clean TiN (100) facet, reaction 2 PC6H6O3* → PC6H6O2* + PC6H5O3* + HO* at a full inhibitor layer of phenylphosphonic acid (bound by PhPO3H2 → PC6H6O3* + ½ H2; 4.5 per nm²), A = 1.78 nm² per cell by r2SCAN+rVV10 (remark: other bonds change too) -> dTS(P–O) of the bond cleaved in the reaction 2.15 angstrom, lower bound on the imaginary frequency along the reaction coordinate at the transition state 284 cm⁻¹, Ea(with ZPE) − Ea(without ZPE) -0.10 eV
pristine Cu(111), reaction 2 PC6H6O3* → PC6H6O2* + PC6H5O3* + HO* at a full inhibitor layer of phenylphosphonic acid (bound by PhPO3H2 → PC6H6O3* + ½ H2; 4.7 per nm²), A = 1.48 nm² per cell by r2SCAN+rVV10 -> dTS(P–O) of the bond cleaved in the reaction 2.03 angstrom, lower bound on the imaginary frequency along the reaction coordinate at the transition state 147 cm⁻¹, Ea(with ZPE) − Ea(without ZPE) -0.06 eV